{"compound": "NbMn2Te6", "space_group": "C2/m", "system": "+1.6% biaxial strain in the (010) plane", "method": "rVV10", "calculated energy band gap [eV]": 0.0}